Calculations on ScGe$_{2}$TaO$_{6}$ (space group Amm2, #38) with PET-MAD-S 1.6+D3(BJ) (machine-learned potential) yield a compression modulus of 109 GPa. With HSE, we obtain for ReNb$_{2}$S$_{2}$Se$_{4}$ (space group P3m1, #156) a magnetic moment of 0.14 μ_B/atom. Calculations on MgSc$_{2}$GeO$_{6}$ (space group R3, #146) (using the MgSc$_{2}$SnO$_{6}$ cell parameters) with DFT-LDA yield a calculated energy gap of 3.88 eV. Calculations on SnSi$_{4}$Ge$_{3}$C$_{2}$ (space group Imm2, #44) with DFT-LDA (remark: doubtful: it includes the strain energy of another functional's geometry) yield an enthalpy of mixing ΔH$_{mix}$ from the Imm2 end members SnSi$_{4}$Ge$_{5}$ and SnSi$_{4}$C$_{5}$ of 268.6 meV per atom. With PET-OMAD-S (machine-learned potential), we obtain for La$_{2}$SnSe$_{4}$ (space group C2/m, #12) (remark: without LO-TO splitting) a highest Γ-point phonon frequency of 172 cm⁻¹. Calculations on C40 chromium disilicide (space group P6$_{2}$22, #180) (uniaxially strained by +4.5% along [11$\bar{2}$0], zero transverse strain) with GGA-PBEsol yield a lowest zone-centre optic mode frequency (negative when imaginary) of 195.8 cm⁻¹. Calculations on Cd$_{2}$OS (space group I$\bar{4}$2d, #122) with HSE yield a volume per atom of 20.3 Å³/atom. With GGA-PBEsol, we obtain for Sc$_{3}$GaO (space group Pm$\bar{3}$m, #221) a volume per atom of 15.9 Å³/atom. Calculations on RbNa$_{2}$BiBr$_{6}$ (space group R3, #146) with r²SCAN (remark: without LO-TO splitting) yield a highest Γ-point phonon frequency of 167 cm⁻¹. Calculations on Cs2K2OI2 (space group I4/mmm) with GGA-PBEsol yield a C$_{33}$ of 21.71 GPa, a C$_{44}$ of 1.51 GPa and a Poisson's ratio (Hill) of 0.324. Calculations on La$_{3}$Y$_{3}$Zn$_{3}$Al$_{2}$Ga (space group Imm2, #44) with r2SCAN+rVV10 yield a DOS near E$_{F}$ (about ±0.4 eV) of 0.680 states/eV per atom. Calculations on Ti$_{2}$MoAl$_{3}$ (space group P2/m, #10) with HSE yield a calculated energy gap of 0.00 eV. Calculations on MnPt$_{2}$Ga (space group Fm$\bar{3}$m, #225) with HSE yield a magnetic moment of 1.15 μ_B/atom. Calculations on La$_{2}$AgCd$_{3}$ (space group P$\bar{6}$m2, #187) (1.5 GPa) with HSE yield a volume per atom of 25.5 Å³/atom. Calculations on Cd$_{2}$SiS$_{4}$ (space group I$\bar{4}$2m, #121) (+1% uniaxial strain parallel to [100]) with r2SCANh yield a calculated energy gap of 3.20 eV. With r2SCAN+SOC, we obtain for Pd$_{3}$AgCu$_{2}$ (space group P$\bar{3}$m1, #164) ([11$\bar{2}$0], [0001] shear strain component = +2.4%) a DOS near E$_{F}$ (about ±0.2 eV) of 0.449 states/eV per atom. Calculations on BaSr$_{2}$O$_{3}$ (space group Immm, #71) with Hartree-Fock+SOC yield a volume per atom of 19.3 Å³/atom. Calculations on In$_{6}$BiSbTe$_{4}$ (space group C2/m, #12) with PET-OMAD-S (machine-learned potential) yield a formation energy per atom of -0.19 eV per atom. With HISS, we obtain for NiTaO$_{4}$ (space group F222, #22) (using the FeTaO$_{4}$ cell parameters) a maximum atom-resolved spin moment of 1.091 μB. Calculations on BaLu$_{2}$Ag$_{3}$ (space group P4/mmm, #123) with r²SCAN yield a formation energy per atom of -0.26 eV per atom. Calculations on CuHg$_{2}$GaTe$_{4}$ (space group I$\bar{4}$, #82) with r²SCAN (remark: doubtful) yield an average κ$_{L}$ at 300 K of 1.443 W/m-K, a κ$_{ph}$ ∥ c at 300 K of 1.372 W/m-K and a mean κ$_{lat}$ of the monoisotopic crystal at T = 300 K of 1.448 W/m-K. With GW (G₀W₀@HSE06), we obtain for InGa$_{2}$Al$_{2}$N$_{5}$ (space group R3m, #160) a calculated energy gap of 2.45 eV. Calculations on BaIrNiCu (space group R3m, #160) with PET-OMat-S (machine-learned potential) (remark: without LO-TO splitting) yield a highest Γ-point phonon frequency of 230 cm⁻¹. Calculations on ordered Ba$_{0.5}$Sr$_{0.5}$ (space group Pm$\bar{3}$m, #221) with r²SCAN yield a λ$_{ep}$ of 0.221 and an electronic MFP λ$_{e}$ (T = 300 K) of 10.87 nm.